First-principles data

- vacuum-separated HfO₂ (011) slab containing 8 cation planes and constructed from the non-centrosymmetric orthorhombic structure (space group Pca2_1), polar axis c, with 2 H2O taken up on each face per 37 Å² cell: PBEsol on r2SCAN+rVV10 geometries (remark: not checked against measurements) parent-crystal ΔE vs. bulk monoclinic (P21/c) 60.0 meV per cation
- a free-standing (001) film of 6 cation layers cut from polar orthorhombic (Pca21) ZrO2, polar axis c, with 1 HF taken up on each face per 27 Å² cell, faces named by its polarization as cut: r2SCAN+rVV10 (remark: not checked against measurements) parent-crystal ΔE vs. bulk monoclinic (P21/c) 34.8 meV per cation
- a free-standing (001) film of 6 cation layers cut from tetragonal (P42/nmc) Hf0.5Zr0.5O2, indexed on a 3.6 × 3.6 × 5.2 Å cell, Hf and Zr in alternate planes, with 2 NH3 taken up on each face per 26 Å² cell: r2SCAN on r2SCAN+rVV10 geometries (remark: not checked against measurements) parent-crystal ΔE vs. bulk monoclinic (P21/c) 113.7 meV per cation